Calculated properties

ωB97M-V//r2SCAN+rVV10 gives the etch reaction LiF(s) + Hhfac(g) → Li(hfac)(g) + HF(g) of bulk solid LiF in Fm-3m (remark: only r2SCAN+rVV10 has a lab check's verdict) an overall reaction energy per atom removed of 1.82 eV. HSE06 on r2SCAN geometries predicts that an O atom (bonded to 2 In and 1 Zn; 3.86 Å from the defect) at interstitial H (charge -1; as a hydroxyl; nearest metals Zn at 2.4 Å, Zn at 2.4 Å, In at 2.5 Å, In at 2.6 Å and Zn at 3.4 Å) in amorphous In-Zn oxide (In:Zn = 1:3) (remark: such values missed their lab check; a learned potential made the glass; it may ionize in a larger cell; metals trap two of the electrons, and in HSE06 such forms are almost never as stable as charge +1) has a ¹⁷O quadrupole coupling constant (C_Q) of 3.23 MHz. r2SCAN+rVV10 gives one Ni atom on free-standing monolayer h-BN with a 21.8° tilt boundary of pentagons and heptagons, with N-N bonds (at the transition state for passing through) a z − z_mid, with z_mid the mid-plane of the sheet of 0.22 angstrom, an electrons lost by Ni according to Bader charge analysis of 0.70 e, a μ_Ni (Hirshfeld) of 0.00 μB, a total magnetisation of 0 μB, a nearest-neighbor Ni–N distance of 1.75 angstrom and a nearest-neighbor Ni–B distance of 1.93 angstrom. ωB97M-V/SMD//B3LYP-D4 predicts that Si–Si scission by OH⁻(aq) at SiH2-Si in a Si(100) cluster model (edge site, H-terminated Si10 cage) (plus 3 explicit H2O, etchant conc. 1 M, proceeding associatively) (remark: this method missed its lab check; the change with temperature is unreliable) has a ΔG‡ at 80 °C (maximum rise in G from the reactants or any prior minimum) of 61.4 kJ/mol and a per-bond log10 TST rate (rate in s⁻¹) for 1 M etchant at T = 80 °C of 3.8. RPBE//rev-vdW-DF2 predicts that the dissociation of Ir(cyclo[CH2CH2CHCHCH2CHCHCH])* into Ir* and cyclo[CH2CH2CHCHCH2CHCHCH]* on the Al/Ir-terminated IrAl(110) surface has a forward activation barrier from the adsorbed reactant of 2.89 eV. HSE06 on r2SCAN geometries predicts that a Ga atom (bonded to 5 O; to 4 O without the defect; 3.95 Å from the defect) at an O vacancy holding two H (charge 0; as two H on metals; the missing O was bonded to 1 In, 1 Ga and 1 Zn; nearest metals Ga at 1.7 Å, Zn at 1.8 Å, In at 2.7 Å, Zn at 2.8 Å and In at 3.5 Å) in reduced-density amorphous InGaZnO4 (ρ = 5.24 g cm⁻³) (remark: such values missed their lab check; a learned potential made the glass) has a C_Q (e²qQ/h) of ⁷¹Ga of -25.2 MHz. r2SCAN+rVV10//rev-vdW-DF2 predicts that CCHCHCHCC* on Ru(10-15) (remark: the same calculation in rev-vdW-DF2 missed its lab check) has a formation energy with CH4(g) and H2(g) as reference states of 5.51 eV. ωB97X-D3(BJ) gives the reactant complex of the gas-phase oxidative addition Ir(acac)(CO) + N2H4 → Ir(acac)(NH2)2(CO) (singlet; acac: acetylacetonate) a d(N–N) of the breaking bond of 1.46 angstrom, a Mayer bond order of the N-N bond cleaved in the reaction of 1.05, an Ir–N distance for the shorter bond formed in the reaction of 2.06 angstrom, a Mayer bond order (MBO) of the shorter Ir–N bond made in the reaction of 0.67, an internuclear distance R(Ir–N) for the longer bond formed on going from reactants to products of 3.00 angstrom and a Mayer bond order of the longer Ir-N bond formed in the reaction of 0.04. transition-state theory on rev-vdW-DF2//r2SCAN+rVV10 predicts that the etch step (*O)SiF3 + CHF3(g) → *OCHF2 + SiF4(g) (CHF3 breaking the last Si-O back bond; once the site has reacted with 2 HF) on α-cristobalite SiO2(101) with 4.9 F per nm² (1.63 nm² cell) (remark: r2SCAN+rVV10 missed its lab check on barriers) has a log₁₀ of the barrier-crossing rate (s⁻¹ per free site) from the gas phase at 25 °C and 1 Torr of -37.8, a log₁₀ of the barrier-crossing rate (s⁻¹ per free site) from the gas phase at 250 °C and 1 Torr of -21.2, a log₁₀ of the barrier-crossing rate (s⁻¹ per free site) from the gas phase at 600 °C and 1 Torr of -12.2 and a common logarithm of the rate coefficient in s⁻¹ for crossing the barrier from the adsorbed state at 25 °C of -29.1. optB88-vdW//rev-vdW-DF2 gives the bond scission step c-[CH(SiCl3)CHCHCHCH]* → c-[CH(SiCl2)CHCHCHCH]* + Cl* on the Sc/Si termination of ScSi(010) (lattice constants c < a < b) (remark: not checked against measurements; the program warned about an electronic state) a reaction energy with each species adsorbed separately of -2.45 eV. rev-vdW-DF2 gives SiCl2/RuAl(110), clean surface (coverage 1.00 per nm², reacted: split into SiCl (on Al and Ru) and Cl (on Al and Ru), 1 Si-Cl bond opened) (remark: the same calculation in r2SCAN+rVV10 missed its lab check; other products may be lower) an E_ads for reactive adsorption from the gas phase (negative if exothermic) of -3.87 eV. unimolecular rate theory on CCSD(T)//PBE0-D3(BJ) predicts that gaseous MoO2 (at 10 Pa with 100 Pa N2 as the bath gas) (remark: the same calculation in ωB97M-V missed its lab check on main-group rates; a large T1 diagnostic) has a log₁₀ k_uni,tot (s⁻¹), upper bound for one-step decomposition at T = 100 °C of -77.0, a log₁₀ k_uni,tot (s⁻¹), upper bound for one-step decomposition at T = 200 °C of -58.7, a log₁₀ k_uni,tot (s⁻¹), upper bound for one-step decomposition at T = 300 °C of -46.8 and a log₁₀ k_uni,tot (s⁻¹), upper bound for one-step decomposition at T = 400 °C of -38.4. HSE06 on r2SCAN geometries predicts that an In atom (bonded to 6 O; to 5 O without the defect; 3.66 Å from the defect) at interstitial H (charge +1; as a hydroxyl; nearest metals In at 2.6 Å, In at 2.6 Å, In at 2.7 Å, In at 3.1 Å and In at 3.3 Å) in amorphous indium gallium zinc oxide with an atomic ratio of In:Ga:Zn = 3:1:2 (remark: such values missed their lab check, which had only other elements; a learned potential made the glass) has a ¹¹⁵In nuclear quadrupole coupling constant (C_Q) of 337 MHz. ωB97M-V//ωB97X-D3(BJ) predicts that the gas-phase dissociation Pt(CO)2(CNMe)⁻ → Pt(CO)2 + CNMe⁻ (as loosely held pieces) (CNMe: methyl isocyanide) (remark: not checked against measurements) has a dissociation energy at 0 K of 1.99 eV. HSE06 (partly with r2SCAN force constants) + T-matrix and Boltzmann transport predicts that Si_In in bixbyite indium(III) oxide in Ia-3, #206 (In site with S6 symmetry, charge state +1, free-carrier scattering neglected, defect concentration 1 × 10²⁰ cm⁻³) (remark: the same calculation in r2SCAN missed its lab check on dopants that give free carriers; the defect's scattering is probably a little low) has a κ_L at 200 K of 19.4 W/(m K), a κ_L at 400 K of 8.75 W/(m K) and a κ_L at 600 K of 5.97 W/(m K). scalar-relativistic Hartree-Fock gives a neutral Rh atom interacting with a neutral Hg atom in vacuum (lowest electronic state obtained, classical binary collision, repulsive part of the potential only, energy in the centre-of-mass frame) (remark: not checked against measurements) a transport cross section at 100 eV of 5.66 Å², a transport cross section at 300 eV of 3.61 Å², a transport cross section at 1000 eV of 2.09 Å² and a transport cross section at 3000 eV of 1.18 Å². HSE06 on r2SCAN+rVV10 geometries predicts that (Zn, Nb)-codoped w-GaN with Zn on 33.3% and Nb on 16.7% of cation sites (zero stress, single Ga24Zn16Nb8N48 SQS, lowest-energy unconstrained switching path found, 48 f.u. reversed) has a computed band gap E_g (at the transition state) of 2.25 eV. HSE06 predicts that migration of the Li_Zn–Va_Zn pair in zinc oxide (path: the lowest for long-range travel within one plane, charge -3) (remark: the pair may not be bound; a rival form or path lies close; not checked against measurements) has an activation volume for migration (positive when the barrier increases with pressure) of -3.6 Å³, a strain derivative of the migration barrier for biaxial strain in the (001) plane (tensile positive) of 57 meV/%, a smallest signed change in migration barrier per unit tensile strain over all orientations, uniaxial stress along [100] of -24 meV/% and a highest change in migration barrier per unit tensile strain over all orientations, uniaxial stress along [100] of 68 meV/%. harmonic transition-state theory on r2SCAN+rVV10//rev-vdW-DF2 gives SiH2I2(ads) → SiH2I(ads) + I(ads) on MoSi2(112) (tetragonal, Si termination, O precoverage 12.1 nm⁻²) (simulation cell of 1.24 nm² in the surface plane) (remark: the same calculation in rev-vdW-DF2 missed its lab check on clean surfaces' barriers; the surface itself rearranges; the layer has a lower arrangement that the search missed; the barrier may be too high, as the path starts above the reactants' lowest state; the layer rearranges into a higher form than its reference, and a lower one may exist; may include a further rebuilding of the surface) a log10 k_f(200 °C) in s⁻¹ of -23.3, a log10 k_f(300 °C) in s⁻¹ of -17.0, a log10 k_f(400 °C) in s⁻¹ of -12.6 and a 300 °C reverse rate constant per site at unit coverages, log10(k/s⁻¹) of -18.2. PBEsol (partly with r2SCAN force constants) + T-matrix and Boltzmann transport predicts that Mg_In in indium phosphide (q = -1, defect density 1×10²⁰ cm⁻³, without phonon-carrier scattering) (remark: the same calculation in r2SCAN missed its lab check on dopants that give free carriers; the defect's scattering is probably a little low; the change in the bonds probably reaches beyond the atoms calculated) has a phonon thermal conductivity degradation (T = 300 K) of 48 % and an excess thermal resistivity at 300 K of 18 m K/kW. r2SCAN gives the bound B–vacancy pair, with the vacancy on the Ta site, in tantalum carbide in Fm-3m, #225 (remark: not checked against measurements) a log₁₀ c_v for 50% B trapping at 100 °C (c_v in vacancies per host atom) of -43.6, a log₁₀ c_v for 50% B trapping at 400 °C (c_v in vacancies per host atom) of -24.4 and a log₁₀ c_v for 50% B trapping at 800 °C (c_v in vacancies per host atom) of -15.5. rev-vdW-DF2//r2SCAN+rVV10 gives the reaction Ru(tmm)(CO)3 → C7H5O3Ru* + H* (by C-H scission; Ru(tmm)(CO)3 = tricarbonyl(trimethylenemethane)ruthenium) on bare Pt(111) (1.07 nm² cell) (remark: not checked against measurements; its electronic state is in doubt) a reaction energy from the separated reactants to the adsorbed products of -2.88 eV. transition-state theory on r2SCAN+rVV10 (no better than guessing on published processes) predicts that the initial uptake of RuO4 after the inhibitor HCOOH (100 Pa; a layer with a one-molecule gap in each cell wherever it stays) on clean TiN(100) vs. amorphous Si3N4 (4.3 NH2/nm², 4.3 NH/nm²) (precursor partial pressure 10 Pa) (remark: this method missed its lab check on sticking probabilities; first steps on ideal surfaces, not a film's selectivity; one patch of a glass that a learned potential made; the slab has a lower form; this approach missed its lab check on selectivity; uptake on Si3N4 may be too low; uptake on TiN(100) may be too high) has a lg of the uptake rate on TiN(100) relative to that on Si3N4, at 150 °C of 4.7, a lg of the uptake rate on TiN(100) relative to that on Si3N4, at 250 °C of 4.5 and a lg of the uptake rate on TiN(100) relative to that on Si3N4, at 350 °C of 4.3. r2SCAN+rVV10//rev-vdW-DF2 gives SiOCH(CH3)2 adsorbed on Si-terminated C54-TiSi2(111) (remark: the same calculation in rev-vdW-DF2 missed its lab check) a formation energy w.r.t. CH4(g) + H2O(g) + SiH4(g) + H2(g) of 1.38 eV. HSE06 gives Te-site Br in free-standing GaTe single layer (remark: such sites, shapes and spins missed their lab check) a spin magnetic moment per supercell, charge state +1 of 0.0 μB, a nearest-neighbor Br–Ga distance in charge state +1 of 2.71 angstrom, a Bader charge on Br (q = +1) of -0.58 e, a spin magnetic moment per supercell, charge state 0 of 1 μB, a nearest-neighbor Br–Ga distance in charge state 0 of 2.56 angstrom and a Bader charge on Br (q = 0) of -0.58 e. HSE06 on r2SCAN geometries gives a Ga atom (bonded to 4 O; 3.17 Å from the defect) at an O vacancy holding two H (charge +2; as one H on metal and a hydroxyl; the missing O was bonded to 2 Ga and 1 Zn; nearest metals Ga at 1.8 Å, Zn at 1.9 Å, Ga at 2.0 Å, Ga at 3.2 Å and Ga at 3.4 Å) in amorphous indium gallium zinc oxide with an atomic ratio of In:Ga:Zn = 1:1:4 (remark: such values missed their lab check; a learned potential made the glass) a C_Q (e²qQ/h) of ⁷¹Ga of -8.5 MHz. LAK on r2SCAN geometries predicts that an O atom (bonded to 1 Ga and 2 Zn; 2.70 Å from the defect) at an O vacancy (charge 0; the missing O was bonded to 1 In and 3 Zn; nearest metals In at 1.2 Å, Zn at 2.0 Å, Zn at 2.4 Å, Zn at 2.8 Å and Zn at 3.3 Å) in amorphous In-Ga-Zn oxide (In:Ga:Zn = 3:1:1) (remark: such values missed their lab check; a learned potential made the glass) has a ¹⁷O quadrupole coupling constant (C_Q) of -3.86 MHz. r2SCAN+rVV10 gives AlN (wurtzite), In content 8.33% of cation sites (film orientation (0001), -3% biaxial strain, Al44In4N48 simulation cell, one quasi-random structure) (remark: this method missed its lab check) an ε_∞ perpendicular to c of 4.31 and a high-frequency dielectric constant parallel to the c axis of 4.59. r2SCAN+rVV10 with HSE06 band edges predicts that Bi_Mo in molybdenite (molybdenum disulphide) in P6_3/mmc, #194 (remark: such peaks were too low in GaN; this method missed its lab check on levels) has a vertical emission energy for radiative electron capture by the 0 state of 0.91 eV. r2SCAN+rVV10 gives the reaction Sc (adatom) + In (top layer) → Sc (top layer) + In (adatom) (incorporation of an adatom) on clean InN (10-10) facet (1.61 nm² slab cell) (remark: not checked against measurements) an incorporation energy (negative if favorable) of -1.70 eV. r2SCAN predicts that the Σ65 (810)[001] symmetric tilt grain boundary in fcc Al (remark: not checked against measurements) has a work of separation W_sep to relaxed, clean crystal surfaces of 1.63 J/m² and a perfect-crystal cleavage energy for the planes of the boundary of 2.22 J/m². rev-vdW-DF2//r2SCAN+rVV10 predicts that the ligand transfer F* + SiCl4 → Cl* + SiFCl3, which hands Cl to a top Zr atom (originally bonded to 6 F) on β-ZrF4(100) (1.54 nm² cell) (remark: not checked against measurements; the product has a lower form) has a reaction energy ΔE = E(separated products) − E(separated reactants) of 0.14 eV and an E_des(product) of 0.54 eV.